V_O in a-In-Ga-Zn-O (In:Ga:Zn = 3:1:1) (168-atom sample no. 2) was studied in DD-PBE0 + transition-state theory with r2SCAN prefactors (remark: a learned potential made the glass; not checked against measurements), where its lg(D0 / cm² s⁻¹), charge state +2, Arrhenius fit over 100–400 °C equals -1.7.

hydrogen interstitial (H_i) in a-In-Ga-Zn-O with In:Ga:Zn = 2:3:1 (174-atom sample no. 1) was studied in HSE06 (relaxed in HSE06) + transition-state theory with r2SCAN prefactors (remark: a learned potential made the glass; the activation energy is too high, to judge by measurements), where its lg(D0 / cm² s⁻¹), charge state +1, Arrhenius fit over 100–400 °C equals -0.8.

Within r2SCAN + transition-state theory, V_O in a-In-Ga-Zn-O (In:Ga:Zn = 1:1:4) (156-atom sample no. 2) (remark: a learned potential made the glass; not checked against measurements; corrected for the glass's own relaxation) is found to have a lg(D0 / cm² s⁻¹), charge state +2, Arrhenius fit over 100–400 °C of 0.6.

missing oxygen atom in amorphous In-Ga oxide with an In-to-Ga atomic ratio of 1:2 (180-atom sample no. 6) was studied in DD-PBE0 + transition-state theory with r2SCAN prefactors (remark: a learned potential made the glass; not checked against measurements; corrected for the glass's own relaxation), where its lg(D0 / cm² s⁻¹), charge state +2, Arrhenius fit over 100–400 °C equals -0.4.

V_O in a-In-Ga-Zn-O (In:Ga:Zn = 1:4:1) (174-atom sample no. 5) was studied in HSE06 (relaxed in HSE06) + transition-state theory with r2SCAN prefactors (remark: a learned potential made the glass; not checked against measurements), where its lg(D0 / cm² s⁻¹), charge state +2, Arrhenius fit over 100–400 °C equals -1.0.

Within DD-PBE0 + transition-state theory with r2SCAN prefactors, hydrogen interstitial (H_i) in a-In-Ga-Zn-O with In:Ga:Zn = 2:2:1 (168-atom sample no. 2) (remark: a learned potential made the glass; the activation energy is too high, to judge by measurements) is found to have a lg(D0 / cm² s⁻¹), charge state +1, Arrhenius fit over 100–400 °C of -0.8.

Within HISS + transition-state theory with r2SCAN prefactors, V_O in a-In-Ga-Zn-O (In:Ga:Zn = 5:1:3) (168-atom sample no. 4) (remark: a learned potential made the glass; not checked against measurements; corrected for the glass's own relaxation) is found to have a lg(D0 / cm² s⁻¹), charge state +2, Arrhenius fit over 100–400 °C of -1.5.

Within DD-PBE0 + transition-state theory with r2SCAN prefactors, hydrogen interstitial (H_i) in a-In-Ga-Zn-O with In:Ga:Zn = 3:2:1 (174-atom sample no. 5) (remark: a learned potential made the glass; the activation energy is too high, to judge by measurements) is found to have a lg(D0 / cm² s⁻¹), charge state +1, Arrhenius fit over 100–400 °C of -2.4.

V_O in a-In-Ga-Zn-O (In:Ga:Zn = 4:2:3) (168-atom sample no. 1) was studied in DD-PBE0 + transition-state theory with r2SCAN prefactors (remark: a learned potential made the glass; not checked against measurements), where its lg(D0 / cm² s⁻¹), charge state +2, Arrhenius fit over 100–400 °C equals 0.1.

V_O in a-In-Ga-Zn-O (In:Ga:Zn = 5:1:6) (162-atom sample no. 3) was studied in HSE06 (relaxed in HSE06) + transition-state theory with r2SCAN prefactors (remark: a learned potential made the glass; not checked against measurements; corrected for the glass's own relaxation), where its lg(D0 / cm² s⁻¹), charge state +2, Arrhenius fit over 100–400 °C equals -2.4.

Within r2SCAN + transition-state theory, V_O in a-In2O3 (180-atom sample no. 6) (remark: a learned potential made the glass; not checked against measurements; corrected for the glass's own relaxation) is found to have a lg(D0 / cm² s⁻¹), charge state +2, Arrhenius fit over 100–400 °C of -1.0.